Calculated properties

compound, case, functional, remark, "intrinsic activation energy of the surface step, from the adsorbed reactant [eV]"
the reaction Ru(cod)(CO)2* → Ru(CO)2* + cod* on Ru(0001), "cod: 1,5-cyclooctadiene", RPBE//rev-vdW-DF2, a much lower path may exist; DFT didn't follow the whole path; the saddle is mainly another motion than the bond's breaking, 2.19
CC(O)CHC(C)O* → CC(O)CHCO* + C* on Mo(111), -, rev-vdW-DF2, this method missed its lab check, 0.93
the reaction CF3CO* → CF2CO* + F* on Ir(211), -, optB88-vdW//rev-vdW-DF2, the same calculation in rev-vdW-DF2 missed its lab check, 1.12
CCHCHCHCC* → CCHCHCHC* + C* on Rh(111), -, r²SCAN+rVV10//rev-vdW-DF2, the same calculation in rev-vdW-DF2 missed its lab check; the slab's lower magnetic state isn't used, 0.80